r2SCAN+U+rVV10 predicts that Mo2OF8 (space group C2/m, No. 12) has a net moment of 0.18 μB per atom.